First-principles data

crystal	space group	case	method	remark	log₁₀ Keq for the pairing reaction X + Y ⇌ XY at 100 °C (dilute limit, concentrations normalized per host atom)	log₁₀ Keq for the pairing reaction X + Y ⇌ XY at 400 °C (dilute limit, concentrations normalized per host atom)
cubic Mo	Im-3m	interstitial N paired with Ta substituting for Mo, 108 atoms in the defect-free supercell	r2SCAN meta-GGA	not checked against measurements; only an order of magnitude, with no vibrational entropy	4.0	2.5